Computed values

We ran GGA-PBE on substitutional Bi on the Sn site in rhombohedral CdSnF6 in #148 (under +3% of biaxial strain in the (0001) plane, 1 in 4) and found that its net spin magnetization integrated over the cell is 1 Bohr magnetons and its maximum local spin moment is 0.126 Bohr magnetons.